{"compound": "monoclinic MnTa2Se6", "space_group": "C2/m, No. 12", "method": "r2SCAN+rVV10", "remark": "metallic, and in good metals electrons carry most of the heat", "bulk modulus divided by modulus of rigidity": 1.47, "vl [km/s]": 3.09, "shear wave velocity [km/s]": 1.85, "Debye sound velocity vD [km/s]": 2.04, "Debye temperature TD [K]": 217, "lower limit of lattice thermal conductivity [W/m·K]": 0.48}
{"compound": "tetragonal Mn6NiRh", "space_group": "P4/mmm, No. 123", "method": "r2SCAN", "density of states at the Fermi level [per eV per atom]": 0.48}
{"compound": "orthorhombic TiV2Au", "space_group": "Ama2, No. 40", "method": "r2SCAN", "dNN(Ti–V) [angstrom]": 2.47, "dNN(V–V) [angstrom]": 2.47, "dNN(Ti–Au) [angstrom]": 2.75}
{"compound": "monoclinic Na2Ca3PuO6", "space_group": "C2/m, No. 12", "method": "r2SCAN", "me* [mₑ]": 22.00}
{"compound": "tetragonal YCu2GeSi", "space_group": "I4mm, No. 107", "method": "r2SCAN", "average Y Bader charge [e]": 1.71, "average Cu Bader charge [e]": -0.25, "average Ge Bader charge [e]": -0.81, "average Si Bader charge [e]": -0.39}
{"compound": "Y3Au2Ga3", "space_group": "Cmcm", "method": "r2SCAN", "atomic volume [Å³ per atom]": 21.4}
{"compound": "orthorhombic LiY4CuO8", "space_group": "Cmmm, No. 65", "method": "r2SCAN", "me* [mₑ]": 1.50}
{"compound": "LiAgHgI4", "space_group": "I-4", "method": "r2SCAN+rVV10", "elastic stiffness C11 [GPa]": 21.2, "elastic stiffness C12 [GPa]": 16.3, "elastic stiffness C13 [GPa]": 14.3, "elastic stiffness C33 [GPa]": 20.7, "elastic stiffness C44 [GPa]": 8.2, "elastic stiffness C66 [GPa]": 9.4}